Calculated properties

Compound & Space group & System & Theory & Specific surface energy [J m-2] \\
\hline
Sc$_3$YO$_6$ & P2$_1$/m & (001) facet, top layer O, then ScO & r2SCAN & 1.65 \\
BiIn$_2$Ba$_5$ & I4/mcm & (001) facet, top layer a half layer of Bi, then 2 Ba & r2SCAN & 0.36 \\
SrGa$_3$B$_4$O$_{12}$ & R32 & (01$\bar{1}$2) facet, top layer a half layer of O, then GaB, a half layer of O and O & r2SCAN & 0.81 \\
CaFePN & P4/nmm & (100) surface, ending in CaFePN over CaFePN & r2SCAN & 1.66 \\
CsB$_3$O$_5$ & P2$_1$2$_1$2$_1$ & (011) facet, top layer O, then CsB & r2SCAN & 0.48 \\
AlLaH$_6$ & R$\bar{3}$m & (01$\bar{1}$2) facet, top layer H, then 2 H & r2SCAN & 0.93 \\
PtY$_2$S & Cmcm & (021) facet, top layer YS, then Pt & r2SCAN & 1.37 \\
FeBi$_3$O$_6$ & Cmc2$_1$ & (010) facet, top layer 2 O, then O & r2SCAN+U & 0.38 \\
LaGeS$_3$ & P2$_1$/c & (10$\bar{2}$) facet, top layer S, then La & r2SCAN & 0.39 \\
PtRh$_4$Sr$_2$B$_4$ & Fmmm & (010) facet, top layer a half layer of Sr$_2$Pt, then 2 B & r2SCAN & 1.32 \\
Fe$_2$O$_9$S$_2$ & C2/m & (110) facet, top layer a half layer of O, then O, S, a half layer of O and Fe & r2SCAN+U & 0.53 \\
TlZnSm & P6$_3$/mmc & (11$\bar{2}$4) facet, top layer TlZnSm, then TlZnSm & r2SCAN & 1.00 \\